Simulation summary

Compound, Space group, System, Theory, Valence band maximum below the vacuum level [eV], experiment
natroxalate (Na₂C₂O₄), -, (111̄)-oriented surface, DFT-r2SCAN, 6.1, -
Ba₂NbVO₆, I4/mmm, (310)-oriented surface, DFT-r2SCAN, 2.6, -
PbTe, P6₃/mmc, (202̄3)-oriented surface, r²SCAN+rVV10, 4.4, PbTe (Fm-3m): ionisation energy = 4.9 eV (photoemission threshold)
ordered Mg₀.₅Hg₀.₅O, R3̄m, (011̄2)-oriented surface, DFT-r2SCAN, 6.1, -